Calculated properties

Within RPBE on r2SCAN+rVV10 geometries, an MFM capacitor at V = 0 (film: Pca21 HfO$_{2}$ (111), both electrodes: Ru (0001)) (6 cation planes thick, hcp Ru strained to fit the film, abrupt single-domain model, polarization counted from cubic fluorite, with 1 O added for each outermost cation at its top interface, at the top electrode) (remark: the same calculation in r2SCAN+rVV10 missed its lab check; includes any change in the interface's bonding) is found to have a change in the electron barrier on polarization switching (pointing away from the electrode minus toward it) of -0.09 eV.

(111) cleavage with O occupying interstitial sites on the fracture plane in rhodium metal in Fm$\bar{3}$m (4.0 O per nm² or 1 per 4 primitive cells of the plane, neutral cell, cut between atomic planes 2.19 Å apart) was studied in r2SCAN+rVV10 on r2SCAN geometries (remark: not checked against measurements; r2SCAN probably overstates the clean faces' magnetism), where its change in the relaxed work of separation per O atom (its segregation energy from the crystal to the new surface, negative if it embrittles) equals -3.25 eV, its relative change in the relaxed work of separation (from the pure crystal's) equals -39.1 % and its relaxed work of separation (both faces together) equals 3.24 J/m².

Within r2SCAN+rVV10, the band of the skeletal bend at C bonded to Mo and O (mixed with the skeletal bend at Mo bonded to five C and N; one mode per cell) at the reacting site after the step Mo(CO)6 → Mo(CO)5* + CO on NH$_{2}$/NH-terminated β-Si$_{3}$N$_{4}$(0001) (6.0 NH$_{2}$ nm⁻², 6.0 NH nm⁻²) (1.5 nm² cell) (remark: such values missed their lab check in r2SCAN+rVV10; the product may have lower forms) is found to have a harmonic wavenumber of 489 cm-1 and a harmonic wavenumber with D in place of H of 489 cm-1.

Within harmonic transition-state theory on rev-vdW-DF2, the reaction Al(CH3)2Cl* → Al(CH3)2* + Cl* on Al-terminated γ-TiAl(110) precovered with 17.5 Al per nm² (1.37 nm² cell) (remark: this method missed its lab check on clean surfaces' barriers; may be too fast, as any rise to the separated fragments isn't counted) is found to have a log10 of the reaction probability per collision from the gas (300 °C) of 0.0.

The $\mathrm{O_{N}}$–$\mathrm{O_{N}}$ center in h-boron nitride in P6$_{3}$/mmc (at the measured lattice, charge -1, spin 1/2, about C1 symmetry) was studied in HSE06, where its net spin on all the B atoms equals 0.83 electrons, its net spin on all the N atoms equals 0.08 electrons and its net spin on all the O atoms equals 0.09 electrons.

Cu on Bi's site in Aurivillius-phase SrBi2Ta2O9 in Cmc21 was studied in r2SCAN, where its distance from the Cu atom to its nearest neighbour, O (charge -2) equals 1.98 Å and its displacement of the Cu atom from the lattice site (charge -2) equals 0.75 Å.

a bilayer of PtSSe (Se-Pt-S from the bottom) on H-MoTe2 in AbA BcA stacking (sites lettered from the bottom, anions in capitals, strained to a common lattice) was studied in rev-vdW-DF2 with spin-orbit coupling (remark: not checked against measurements), where its valence band maximum relative to the vacuum above (at 0.20 of the way from Γ to K) equals -5.975 eV, its share of the valence band maximum on layer 1 from the bottom equals 62 %, its share of the valence band maximum on layer 2 from the bottom equals 38 %, its conduction band minimum relative to the vacuum above (at 0.73 of the way from Γ to K) equals -5.104 eV, its share of the conduction band minimum on layer 1 from the bottom equals 21 % and its share of the conduction band minimum on layer 2 from the bottom equals 79 %.

A Zn atom (bonded to 4 O; 3.93 Å from the defect) at an O vacancy (charge +2; the missing O was bonded to 2 In and 2 Zn; nearest metals Zn at 2.0 Å, In at 2.4 Å, Zn at 2.6 Å, In at 2.9 Å and Zn at 3.3 Å) in non-crystalline In-Zn oxide of metal composition In:Zn = 1:5 was studied in LAK on r2SCAN geometries (remark: such values missed their lab check; a learned potential made the glass), where its quadrupole coupling C_Q of ⁶⁷Zn equals -17.6 MHz.

Within r2SCAN+rVV10 on r2SCAN geometries, interstitial La in amorphous CaMgSi$_{2}$O$_{6}$ (charge +2, Fermi level at mid-gap, mean over cells' lowest sites) (remark: not checked against measurements; a learned potential made the glass; charge or spin leaves the guest in some cells) is found to have a solution energy (against bulk La) of -3.22 eV and a solution energy (against a free La atom) of -7.43 eV.

Within r2SCAN + T-matrix and Boltzmann transport, In on Zn's site in zinc-blende ZnSe in F-43m (charge +1, no free-carrier scattering, 1e20 defects/cm³) (remark: this method missed its lab check on dopants that give free carriers; the defect's scattering is probably a little low) is found to have a mean phonon-defect scattering rate (0.5 THz) of 0.019 ns⁻¹, a mean phonon-defect scattering rate (1 THz) of 0.56 ns⁻¹, a mean phonon-defect scattering rate (1.5 THz) of 9.7 ns⁻¹, a mean phonon-defect scattering rate (2 THz) of 34 ns⁻¹ and a mean phonon-defect scattering rate (3 THz) of 12 ns⁻¹.

Within optB86b-vdW on r2SCAN geometries, vacancy-mediated migration of potassium in rhodium aluminide in Pm$\bar{3}$m (on Rh's site, paired with a vacancy of Rh) (remark: not checked against measurements; may not be converged with the cell's size) is found to have a solute-vacancy binding energy (positive if they attract) of 0.20 eV.

Within rev-vdW-DF2, an ordered monolayer of the phosphonic acid C11H25O3P (R-PO(OH)2 → RPO3H* + ½ H2, R = undecyl) on pristine Ta(110) (3.72 molecules per nm², 2 per cell) is found to have a number of gauche bonds in the tails of 0 per cell, a mean number of bonds to the surface of 3 per molecule and a mean bond length from the molecule's O to the surface's Ta of 2.25 Å.